At the r2SCAN+rVV10 shifted to the HSE06 gap level, Sn$_{3}$WO$_{6}$ [C2/c, no. 15] shows a n(0) of 2.37, a high-frequency dielectric constant of 5.64, an index of refraction at 589 nm of 2.55, a birefringence Δn at long wavelengths of 0.097, a birefringence value (Δn) at λ = 589 nm of 0.156 and an optical absorption edge at 1 μm⁻¹ (direct transitions only) of 2.73 eV. At the r2SCAN+rVV10 shifted to the HSE06 gap level, BaAgAsS$_{3}$ [C2/m, no. 12] shows a n(0) of 2.55, a high-frequency dielectric constant of 6.52, an index of refraction at 589 nm of 2.82, a birefringence Δn at long wavelengths of 0.218, a birefringence value (Δn) at λ = 589 nm of 0.300 and an optical absorption edge at 1 μm⁻¹ (direct transitions only) of 2.39 eV. According to r2SCAN shifted to the HSE06 gap, SrCa$_{2}$SnH$_{2}$ [Cmcm, no. 63] has a n(0) of 3.36, a high-frequency dielectric constant of 11.3, an index of refraction at 589 nm of 3.75, a birefringence Δn at long wavelengths of 0.153, a birefringence value (Δn) at λ = 589 nm of 0.116 and an optical absorption edge at 1 μm⁻¹ (direct transitions only) of 1.19 eV. At the r2SCAN+rVV10 shifted to the HSE06 gap level, Rb$_{3}$Nd$_{2}$AcSe$_{6}$ [C2/m, no. 12] shows a n(0) of 2.23, a high-frequency dielectric constant of 4.98, an index of refraction at 589 nm of 2.37, a birefringence Δn at long wavelengths of 0.111, a birefringence value (Δn) at λ = 589 nm of 0.151 and an Abbe coefficient of 11.